Calculations on Sr3PtIn3Sn2 (P-62m) with DFT-PBEsol yield an energy of formation of -0.64 eV/atom.